DFT results

Task: estimate the DFT (PBEsol) result for TiWMoCo (Imm2) (+1% uniaxial strain along [010], other dimensions held).
Answer: net spin moment 0.26 μB per atom